DFT results

compound  system  method  remark  result
Se-site Mg in free-standing 2H-WSe$_2$ single layer  -  rev-vdW-DF2  -  most stable charge with Fermi level in mid gap 0.00 e
rhombohedral InSe  $\mathrm{Si_{Se}}$, Wyckoff 3a site with 3 In neighbours, mean distance 2.65 Å, chemical potentials set to the elemental phases  HSE06  not checked against measurements  most stable charge with Fermi level in mid gap 0.00 e
substrate-free 1L 2H-MoS$_2$ containing an intralayer Ru interstitial  -  dielectric-dependent range-separated hybrid r2SCAN  -  most stable charge with Fermi level in mid gap 0.00 e; highest stable charge 1 e; lowest stable charge 0.00 e
Al adatom adsorbed above the outer Se atomic plane of free-standing monolayer Janus 2H-WSSe  -  dielectric-dependent range-separated hybrid r2SCAN  a charge is only barely stable  most stable charge with Fermi level in mid gap 1 e; highest stable charge 1 e; lowest stable charge -1 e
Mo substituting for W in an isolated 2H-WS$_2$ monolayer biaxially compressed by 2%  -  rev-vdW-DF2  -  most stable charge with Fermi level in mid gap 0.00 e
F_S point defect in a free-standing Cairo-pentagonal PdS$_2$ monolayer  -  dielectric-dependent range-separated hybrid r2SCAN  -  most stable charge with Fermi level in mid gap 0.00 e; highest stable charge 0.00 e; lowest stable charge -1 e
Mo-site Re next to a Te-site O in an unsupported 2H-MoTe$_2$ monolayer  -  HSE06  -  most stable charge with Fermi level in mid gap 0.00 e; highest stable charge 1 e; lowest stable charge -1 e
Si adatom on a freestanding 1T-phase PtSe$_2$ monolayer  -  HSE06  -  most stable charge with Fermi level in mid gap 0.00 e; highest stable charge 0.00 e; lowest stable charge -1 e